Calculated properties

Calculations on HfTi2O6 [C2/m] with r2SCAN+U yield a shear modulus of 78 GPa and a Young's modulus of 203 GPa. With DFT-r2SCAN, we obtain for the tetragonal CuLaPdSi₂ (103) surface [I-4m2] a surface energy of 1.21 J/m². With DFT-r2SCAN, we obtain for the (110) surface of SrB4S7 [Pmn21] a surface energy of 0.47 J/m². Calculations on the orthorhombic BaCuGdTe₃ (130) surface [Cmcm] with DFT-r2SCAN yield an ionization potential of 4.26 eV. With DFT-HSE06, we obtain for monoclinic aluminum metaphosphate [Cc] a computed band gap of 7.92 eV. Calculations on hexagonal Al₃FeSi₂Y₃ [P-62m] with PBEsol, quasi-harmonic to first order yield a mean linear thermal expansion at 300 K by PBEsol of 10.0 10⁻⁶/K, a mean linear thermal expansion from 300 to 1000 K by PBEsol of 10.7 10⁻⁶/K, a mean Grüneisen parameter at 300 K by PBEsol of 1.41 and a thermal pressure coefficient at 300 K by PBEsol of 2.89 MPa/K. Calculations on MgNi2Sn [Fm-3m] with the RPA on the bulk modulus (on r2SCAN's orbitals) yield a bulk modulus by the RPA of 125.2 GPa. Calculations on orthorhombic CaP₂ [Pna2₁] with DFT-r2SCAN yield a volume of 25.1 Å³ per atom. With DFT-r2SCAN, we obtain for the (20-1) surface of B4C [Cm] (remark: may be polar) a surface energy of 2.90 J/m². With diffusion Monte Carlo on cohesion (with LDA's fixed nodes), we obtain for α-calcium hydride a cohesive energy by diffusion Monte Carlo of 2.85 eV per atom. Experiment gives it a cohesive energy of 2.75 eV per atom. Calculations on trigonal AgSn₂Te₃ [P-3m1] with DFT-r2SCAN yield an energy of formation of -0.21 eV per atom. Calculations on the hexagonal Ag₂Ta (21-30) surface [P6/mmm] with DFT-r2SCAN yield a surface energy of 1.81 J/m².